{"formula": "CeSb", "sg": "Fm-3m", "case": "(001) surface, 12.5 Å film", "xc": "PBEsol+SOC", "work function [eV]": 3.65}
{"formula": "SrIr4Ga2Ge4", "sg": "I-42m", "case": "(001) surface, 13.4 Å film", "xc": "DFT-r2SCAN", "work function [eV]": 4.73}
{"formula": "Ti2InN(11-20) slab", "sg": "R3m", "case": "t_film = 7.6 Å", "xc": "HISS", "work function [eV]": 3.42}
{"formula": "MnRu3(001) slab", "sg": "Pmmn", "case": "t_film = 9.2 Å", "xc": "TASK", "work function [eV]": 4.20}
{"formula": "WPt3Cu2(110) slab", "sg": "P4/mmm", "case": "t_film = 7.8 Å", "xc": "DFT-r2SCAN", "work function [eV]": 5.03}
{"formula": "Hf3Zr3GaBi2(10-10) slab", "sg": "P-62m", "case": "t_film = 19.7 Å", "xc": "DFT-PBEsol", "work function [eV]": 3.76}
{"formula": "Sc6FeSe2(10-10) slab", "sg": "P-62m", "case": "t_film = 12.7 Å", "xc": "DFT-PBEsol", "work function [eV]": 3.15}
{"formula": "Ni5GaSe2", "case": "Se_Ga^× in a sheet, 32-atom simulation cell", "xc": "DFT-r2SCAN", "work function [eV]": 4.71}
{"formula": "CaMgIn(001) slab", "sg": "Pnma", "case": "t_film = 4.4 Å", "xc": "AM05", "work function [eV]": 2.42}
{"formula": "La2Cu2Ga(101) slab", "sg": "P4/mbm", "case": "t_film = 5.2 Å", "xc": "N12", "work function [eV]": 2.32}
{"formula": "SrIrCuZn(11-20) slab", "sg": "R3m", "case": "t_film = 6.4 Å", "xc": "optB88-vdW", "work function [eV]": 3.80}
{"formula": "MnFe2Co", "sg": "P-6m2", "case": "(11-20) surface, 4.9 Å film", "xc": "HISS", "remark": "doubtful", "work function [eV]": 3.88}
{"formula": "MgCoO3(0001) slab", "sg": "R-3", "case": "t_film = 9.0 Å", "xc": "DFT-r2SCAN", "work function [eV]": 7.30}
{"formula": "Nb8Au(110) slab", "sg": "I4/mmm", "case": "t_film = 13.7 Å", "xc": "HISS", "work function [eV]": 4.53}
{"formula": "TiTaO4(001) slab", "sg": "P2/c", "case": "t_film = 7.5 Å", "xc": "DFT-r2SCAN", "work function [eV]": 3.83}
{"formula": "Sn3Sb2As(110) slab", "sg": "I4/mmm", "case": "t_film = 12.0 Å", "xc": "DFT-PBEsol", "work function [eV]": 4.54}